Computed values

Zr2VN [P6_3/mmc] | RPBE | computed energy gap: 0.0 eV
CeOS [F-43m] | r2SCAN meta-GGA | computed energy gap: 1.3 eV
wurtzite GaAs | DFT (PBEsol) | computed smallest valence-to-conduction band gap at the same k-point: 0.439 eV [observed: GaAs (F-43m): band gap = 1.43 eV (bulk)]
rock-salt PbTe | GW (G0W0 from PBE) | computed energy gap: 1.1 eV [observed: band gap = 0.29 eV (NaCl type, at L)]
Ga2AlPAs2 [P3m1] | r2SCAN meta-GGA | electron band mass: 0.10 m₀
anatase-type SnO2 | LDA (VWN) | m_h* (harmonic average over directions): 3.468 m₀
Na2ScMnF7 [Ima2] | PBE+U | maximum site-projected spin moment: 4.670 μB
W2Si3C5 [I-4m2] | PET-OMAD-S (machine-learned potential) | lowest ω_opt(Γ) (< 0 if imaginary): 68.35 cm^-1